{"compound": "hydroxylated monoclinic HfO2 (001) facet with 7.6 μ-OH groups per nm²", "system": "Hf atom (in C11H24HfN3; bonded to 3 N and 5 C, and to O of the surface) of reacted HfCp(NMe2)3 (turned into C11H24HfN3 (with H from the slab, on Hf and O)), θ = 0.95 nm⁻²", "method": "r2SCAN ΔSCF on r2SCAN+rVV10 geometries", "remark": "not checked against measurements; other products may be lower; less sure for a transition metal in a compound", "core-level Hf 4f7/2 binding-energy shift (relative to Hf bonded to 3 N and 5 C in gaseous HfCp(NMe2)3) [eV]": 1.35, "initial-state part of the Hf 4f7/2 shift (relative to Hf bonded to 3 N and 5 C in gaseous HfCp(NMe2)3) [eV]": 2.38, "final-state (screening) part of the Hf 4f7/2 shift (relative to Hf bonded to 3 N and 5 C in gaseous HfCp(NMe2)3) [eV]": -1.03}